When an O vacancy near the interface of an amorphous HfO₂ layer on a WS₂ monolayer (6.1 Å deep in the a-HfO₂ layer measured from interface 1, bonded to 3 Hf) is calculated with HSE06+D3(BJ) (remark: one site in one model; one charge is only metastable; this method missed its lab check), the ε(+1/0) − E_VBM (monolayer WS₂) is 2.73 eV, the transition level below conduction band of monolayer WS2 (+1/0) is -0.66 eV, the +1/0 CTL referenced to the VBM of amorphous HfO₂ is 4.03 eV and the energy from the +1/0 transition level up to the amorphous HfO₂ CBM is 1.52 eV.